DFT results

* Ga9In2Mg (P4/mmm, tetragonal), In_Ga^{0} defect (site 1 of 4), 24-atom supercell: HSE12s DOS within ~0.4 eV of EF 0.370 states/eV per atom
* Cu2Sr5O8 (I4/mmm, tetragonal), V_O^{0} defect, 45-atom supercell: r2SCAN (remark: doubtful: the moment doesn't fit the electron count, so bands are partly filled on this k-mesh) total spin moment ms of the cell 1.778 μ_B, largest single-site spin moment (m_max) 0.477 μ_B
* pyrite-type SnO2 (Pa-3, cubic), Mg_Sn defect, 1/16 substitution: optB88-vdW+U total spin moment ms of the cell 2 μ_B, largest single-site spin moment (m_max) 0.169 μ_B
* CuAl2-type FeGe2, Zn_Fe defect, 1/8 substitution: HSE06 DOS within ~0.4 eV of EF 0.302 states/eV per atom, DOS spin polarization near EF 10.34 %, total spin moment ms of the cell 15.17 μ_B, largest single-site spin moment (m_max) 2.937 μ_B
* ordered Hf0.5Zr0.5O2 (I41/a, tetragonal): M06-SX mixing energy relative to HfO2 and ZrO2 in the P42/nmc structure 0.363 meV per atom
* HgBaKSb (F-43m, cubic), (110) surface plane, 14.4 Å thick: r2SCAN+rVV10 calculated band gap 0.9 eV
* RhTaZr2 (P4/mmm, tetragonal), (110) surface plane, 9.3 Å thick: HSE06 (remark: doubtful: it includes the strain energy of another functional's geometry) γ_surf 1.9 J m-2
* Ni2TaP2 (P-3m1, trigonal): PBEsol DOS within ~0.2 eV of EF 0.545 states/eV per atom, Hill shear modulus 65.08 GPa, E_Hill 176.9 GPa, elastic constant C11 314.3 GPa, elastic constant C12 149.2 GPa, elastic constant C13 161.9 GPa
* Cd4STe3 (Pmn21), Zn substituting for Cd (site 3 of 3), 1 in 16: HSE06 calculated maximum bandgap in the neighbourhood of the Fermi energy 1.597 eV, calculated energy gap between occupied and unoccupied states 1.597 eV
* Zn11PdZr (P-1, triclinic), V_Zn^{0} defect (next to 2 Pd and 8 Zn), 26-atom supercell: r2SCAN mean outward displacement of first-shell atoms from the defect site -0.091 angstrom, maximum host-atom displacement Δr_max 0.152 angstrom
* InN (F-43m), W substituting for In, 1 in 27: r2SCAN+rVV10 (remark: doubtful) total spin moment ms of the cell 0.439 μ_B, largest single-site spin moment (m_max) 0.102 μ_B
* V3SiC (Pnma), (001) surface, 5.6 Å film: rev-vdW-DF2 E_vac − EF 4.4 eV
* orthorhombic W2C: HSE06 DOS within ~0.4 eV of EF 0.381 states/eV per atom
* Ir2Si (Pnma), Al substituting for Si, 1 in 8: r2SCAN substitution energy E_sub -0.3 eV
* Ti3Nb2C5 (R-3m, rhombohedral), Ge_C defect (site 2 of 3), 1/20 substitution: HSE06 DOS within ~0.4 eV of EF 0.252 states/eV per atom
* Sr2Sb2Te (I4/mmm, tetragonal), (101) surface plane, 16.6 Å thick: HSE06 calculated lowest direct bandgap 0.235 eV